With r2SCAN meta-GGA, we obtain for an O atom (bonded to 1 In, 1 Ga and 1 Zn; 2.70 Å from the defect) at an O vacancy holding one H (charge +1; as H on metal; the missing O was bonded to 1 In and 2 Ga; nearest metals In at 2.0 Å, Ga at 2.7 Å, Ga at 2.9 Å, Zn at 3.2 Å and Zn at 3.3 Å) in InGaZnO<sub>4</sub> in a low-density amorphous state at 4.75 g/cm³ (remark: not checked against measurements; a learned potential made the glass; includes a lasting rearrangement of the glass; without the cell's charged background, about 0.2 eV higher per unit of positive charge; with the core hole its sign may differ) an O 1s binding energy shift in the initial-state approximation, relative to the O mean in the pristine film of 0.42 eV and an initial-state ΔBE(O 1s) vs. the same atom without the defect of 0.22 eV.